At the DFT (r2SCAN) level, grain-boundary Sc in fcc Cu (Σ17 symmetric tilt, (410) plane, [001] axis) (substituting for Cu 2.7 Å from the boundary plane, one solute atom per 0.79 nm²) (remark: this method missed its lab check) shows an energy of the segregated solute minus that of the solute on a substitutional site in bulk Cu of -0.26 eV. According to DFT-PBEsol, Pt at the coincidence heterointerface of Cu(111) on Si-terminated 3C-SiC(111) (one solute atom per 0.72 nm², matched at 13:9 surface cells, rotated by 13.9°, SiC strained by -1.4% and -1.4%) (remark: not checked against measurements; an idealized interface, with no sites tried inside the SiC) has a segregation energy at the most stable site, relative to a substitutional site in bulk Cu (negative = favorable segregation) of -0.43 eV. According to DFT (r2SCAN), Nb at the coincidence boundary between Cu (111) and Ru (0001) (substituting on the most compressed Cu site, one solute atom per 0.72 nm², matched at 13:12 surface cells, rotated by 16.1°, Ru strained by -2.7% and -2.7%) (remark: not checked against measurements; an idealized interface, with no sites tried inside the Ru) has an energy of the segregated solute minus that of the solute on a substitutional site in bulk Cu of -0.18 eV. At the DFT-PBEsol level, interfacial Fe in the Cu(111)/Ti-TiN(111) coincidence interface (Ti-terminated TiN) (one solute atom per 0.66 nm², matched at 4:3 surface cells, rotated by 30°, TiN strained by -2.4% and -2.4%) (remark: not checked against measurements; an idealized interface, with no sites tried inside the TiN) shows a segregation energy at the most stable site, relative to a substitutional site in bulk Cu (negative = favorable segregation) of -0.38 eV. According to DFT (r2SCAN), Mg at the Cu(111)/Al-terminated wurtzite AlN(0001) coincidence interface (one solute atom per 0.72 nm², matched at 13:9 surface cells, rotated by 13.9°, AlN strained by -2.2% and -2.2%) (remark: not checked against measurements; an idealized interface, with no sites tried inside the AlN) has a segregation energy at the most stable site, relative to a substitutional site in bulk Cu (negative = favorable segregation) of -0.11 eV. At the DFT (r2SCAN) level, V at the Cu/TaN coincidence phase boundary, (111) plane of Cu against the N-terminated (0001) plane of WC-type TaN (one solute atom per 0.66 nm², matched at 4:3 surface cells, rotated by 30°, TaN strained by -0.6% and -0.6%) (remark: not checked against measurements; an idealized interface, with no sites tried inside the TaN; the two sides sheared, so it depends on the coverage) shows a segregation energy at the most stable site, relative to a substitutional site in bulk Cu (negative = favorable segregation) of -2.68 eV.